rhombohedral YCo2Ni [R-3m, rhombohedral] by r2SCAN meta-GGA → bulk modulus B 130 GPa
tetragonal Y2NiAu3Ga4 [P-4m2, tetragonal] by r2SCAN meta-GGA → ε2^inter(3 eV) 11, ε2^inter(5 eV) 6.8
ZnIn3AsTe4 [P1] by HSE06 hybrid DFT → calculated bandgap energy 1.47 eV
monoclinic La8Mg2Ag [C2/m, monoclinic] by r2SCAN meta-GGA → La 5d orbital occupancy per atom 2.4, EF-referenced center of mass of the occupied La 5d partial DOS -0.94 eV, La 4f orbital occupancy per atom 0.1, EF-referenced center of mass of the occupied La 4f partial DOS -0.60 eV, Ag 4d orbital occupancy per atom 9.8, EF-referenced center of mass of the occupied Ag 4d partial DOS -4.67 eV
Zn9In3Ga2 [Immm] by r2SCAN meta-GGA → mean atomic volume 17.7 Å³ per atom
rhombohedral YMgPd4In2 [R-3m, rhombohedral] by r2SCAN meta-GGA → average Bader volume of Y 13.9 Å^3, average Bader volume of Mg 5.7 Å^3, average Bader volume of Pd 21.8 Å^3, average Bader volume of In 18.4 Å^3
BaPd2O4 [I41/a] by r2SCAN meta-GGA → stiffness coefficient c11 105 GPa, stiffness coefficient c12 77.6 GPa, stiffness coefficient c13 82.4 GPa, stiffness coefficient c33 250 GPa, stiffness coefficient c44 34.3 GPa, stiffness coefficient c66 31.6 GPa
hexagonal Hf2TaInC2 [P6_3/mmc, hexagonal] by r2SCAN meta-GGA → EF-referenced center of mass of the occupied In 5p partial DOS -2.88 eV, C 2p orbital occupancy per atom 3.3, EF-referenced center of mass of the occupied C 2p partial DOS -4.37 eV
orthorhombic ZnTiO3 [Cmc2_1, orthorhombic] by r2SCAN shifted to the HSE06 gap → a-axis refractive index at 589 nm 2.34, real part of the refractive index for E ∥ b at 589 nm 2.28, n (E ∥ c, λ = 589 nm) 2.28
orthorhombic Ta3Ru5 [Pbam, orthorhombic] by r2SCAN meta-GGA → CIELAB lightness L* 79, a* (CIELAB colour) 0.00, color parameter b* -3, CIELAB chroma C* 3
orthorhombic TaCo4B2 [Cmmm, orthorhombic] by r2SCAN meta-GGA → absorption cross section per unit volume of a small sphere in water from 400 to 700 nm 13 μm²/μm³, absorption cross section per unit volume of a small sphere in water from 700 to 1350 nm 3.6 μm²/μm³
monoclinic Hf2GaGe [P2_1/m, monoclinic] by r2SCAN meta-GGA → dNN(Ga–Ge) 2.56 Å, dNN(Hf–Ga) 2.71 Å, dNN(Hf–Ge) 2.73 Å
cubic NiInSb [F-43m, cubic], 121Sb Mössbauer spectrum by r2SCAN meta-GGA → isomer shift (IS) at the Sb site relative to InSb 0.02 mm/s, e²qQ for Sb 0.00 mm/s
monoclinic Pd8Ge2Se [C2/m, monoclinic] by r2SCAN meta-GGA → bulk modulus B 147 GPa
LiCe2O2S2 [C2/m] by r2SCAN meta-GGA → ρλ along the worst axis 790 ×10⁻¹⁶ Ω m², current spin polarisation P 100 %
YSc2NiCu2Al3 [Amm2] by r2SCAN meta-GGA → mean atomic volume 17.2 Å³ per atom